r²SCAN predicts that NiCo6Ge4 (P3m1) has a total magnetic moment per atom of 0.64 μ_B/atom.
LDA predicts that AuUCsTe3 (Cmcm) (+1.2% biaxial strain parallel to (010)) has a total magnetic moment per atom of 0.33 μ_B/atom.